## RuMo (Pm-3m, No. 221)
PBE results
density of states within about 0.2 eV of the Fermi energy: 1.837 states/eV per atom
⟨vF⟩: 3.622 10⁵ m/s
spin polarization near the Fermi level: 20.76 %
maximum spin magnetic moment on a single atom: 0.431 Bohr magnetons

## InGaNAs (P3m1)
PBE results
density of states within about 0.2 eV of the Fermi energy: 0.309 states/eV per atom

## SnCuO2 (P4mm, No. 99)
r2SCAN results
remark: doubtful
density of states within about 0.2 eV of the Fermi energy: 0.311 states/eV per atom

## Ru2Ni (Fm-3m, No. 225), in the Fe2Ni lattice
r2SCAN results
density of states within about 0.2 eV of the Fermi energy: 1.457 states/eV per atom
⟨vF⟩: 3.918 10⁵ m/s
maximum spin magnetic moment on a single atom: 0.000 Bohr magnetons

## HfTiWN3 (P3m1)
PBEsol results
density of states within about 0.2 eV of the Fermi energy: 0.478 states/eV per atom

## L12 Fe3Pt (Pm-3m), +2.4% biaxial strain in the (001) plane
r2SCAN results
density of states within about 0.2 eV of the Fermi energy: 0.732 states/eV per atom
⟨vF⟩: 3.787 10⁵ m/s
spin polarization near the Fermi level: -69.09 %
maximum spin magnetic moment on a single atom: 3.027 Bohr magnetons
expt.: unstrained Fe3Pt (ordered fcc, Pm-3m): ordered moment = 2.7 μB (for Fe)

## Mo3CrN4 (P2/m, No. 10), +3% biaxial strain parallel to (001), zero out-of-plane strain
PBEsol results
remark: doubtful
density of states within about 0.2 eV of the Fermi energy: 0.564 states/eV per atom
strain energy per atom: 40.22 meV per atom
average in-plane stress (tensile positive): 21.65 GPa

## TiCoNiSi6 (P3m1, No. 156), -2% [1-100] uniaxial strain
PBE results
remark: doubtful: the average over energy may be far from the value at the Fermi level itself, and can even change the other way
density of states within about 0.2 eV of the Fermi energy: 0.247 states/eV per atom

## platinum ditelluride (PtTe2) (P-3m1, No. 164), +2% [0001] uniaxial strain
r²SCAN+rVV10 results
density of states within about 0.2 eV of the Fermi energy: 0.390 states/eV per atom
⟨vF⟩: 5.356 10⁵ m/s
strain energy per atom: 0.789 meV per atom
uniaxial stress σ (positive in tension): 0.539 GPa

## CoNiGeSi (P2_1, No. 4), +1.6% biaxial strain parallel to (001), zero out-of-plane strain
WC results
density of states within about 0.2 eV of the Fermi energy: 0.486 states/eV per atom
strain energy per atom: 7.815 meV per atom
average in-plane stress (tensile positive): 6.236 GPa

## gamma′-WCo3
PBEsol results
density of states within about 0.2 eV of the Fermi energy: 0.768 states/eV per atom
⟨vF⟩: 2.308 10⁵ m/s
spin polarization near the Fermi level: -8.20 %
maximum spin magnetic moment on a single atom: 0.228 Bohr magnetons

## rock-salt iron mononitride
PBE results
remark: not the ground state
density of states within about 0.2 eV of the Fermi energy: 1.262 states/eV per atom
⟨vF⟩: 2.957 10⁵ m/s
spin polarization near the Fermi level: -50.56 %
maximum spin magnetic moment on a single atom: 1.973 Bohr magnetons

## B2 AlRh (Pm-3m, No. 221)
PBEsol results
remark: doubtful
density of states within about 0.2 eV of the Fermi energy: 0.276 states/eV per atom
⟨vF⟩: 5.634 10⁵ m/s

## Cd2CuO3 (Immm, No. 71), -0.5% (100) biaxial strain
PBEsol results
density of states within about 0.2 eV of the Fermi energy: 0.139 states/eV per atom
strain energy per atom: 0.753 meV per atom
average in-plane stress (tensile positive): -1.852 GPa

## Ta3Zr3Sb2 (Pmm2, No. 25), in the Ta3Nb3Sb2 lattice
r2SCAN results
density of states within about 0.2 eV of the Fermi energy: 1.063 states/eV per atom

## TaMoS4 (P-6m2), +2% biaxial strain in the (0001) plane
optB88-vdW results
density of states within about 0.2 eV of the Fermi energy: 0.410 states/eV per atom

## LaCuO3 (R-3c)
PBEsol results
density of states within about 0.2 eV of the Fermi energy: 0.278 states/eV per atom

## WTiO4 (Cmmm, No. 65), at a pressure of 4 GPa
optB88-vdW results
density of states within about 0.2 eV of the Fermi energy: 0.627 states/eV per atom

## W2PdNi (Pmmm, No. 47)
RPBE results
density of states within about 0.2 eV of the Fermi energy: 0.973 states/eV per atom
⟨vF⟩: 3.340 10⁵ m/s

## ordered CaCd3Si0.5Ge0.5 (P4mm, No. 99)
PBEsol results
remark: doubtful
density of states within about 0.2 eV of the Fermi energy: 0.354 states/eV per atom

## In2Al2N3Sb (P3m1, No. 156), at a pressure of 2 GPa
LDA results
density of states within about 0.2 eV of the Fermi energy: 0.149 states/eV per atom

## ZrHfN (Pmn21), on the lattice of ZrTiN
r2SCAN results
density of states within about 0.2 eV of the Fermi energy: 0.400 states/eV per atom

## VMoN2 (P-6m2), -0.5% biaxial strain in the (0001) plane
r2SCAN results
density of states within about 0.2 eV of the Fermi energy: 0.522 states/eV per atom
strain energy per atom: 1.083 meV per atom
average in-plane stress (tensile positive): -3.491 GPa

## GaBAsSb (Pmm2), -1.5% uniaxial strain along [100]
AM05 results
density of states within about 0.2 eV of the Fermi energy: 0.060 states/eV per atom

## CoPd3SiGe3 (Pm, No. 6)
LDA results
density of states within about 0.2 eV of the Fermi energy: 0.294 states/eV per atom

## Cu2FBr (Pmmn, No. 59)
PBE results
remark: doubtful
density of states within about 0.2 eV of the Fermi energy: 0.115 states/eV per atom

## Ga2NP (P4/mmm)
LDA results
density of states within about 0.2 eV of the Fermi energy: 0.397 states/eV per atom
⟨vF⟩: 5.759 10⁵ m/s

## YCoPb5 (P4/mmm)
LDA results
density of states within about 0.2 eV of the Fermi energy: 0.689 states/eV per atom
spin polarization near the Fermi level: -18.37 %
maximum spin magnetic moment on a single atom: 0.521 Bohr magnetons

## TiNbGe2Si2 (C2), +0.8% biaxial strain in the (100) plane
PBEsol results
density of states within about 0.2 eV of the Fermi energy: 0.303 states/eV per atom

## MnFe2Co2 (Fmmm, No. 69), +2.25% (001) biaxial strain
PBEsol results
remark: doubtful
density of states within about 0.2 eV of the Fermi energy: 1.194 states/eV per atom
strain energy per atom: 11.39 meV per atom

## Zn3As2 (Pn-3m)
optB88-vdW results
remark: doubtful
density of states within about 0.2 eV of the Fermi energy: 0.173 states/eV per atom

## MnP-type palladium monogermanide, +2% biaxial strain parallel to (010), zero out-of-plane strain
optB88-vdW results
density of states within about 0.2 eV of the Fermi energy: 0.312 states/eV per atom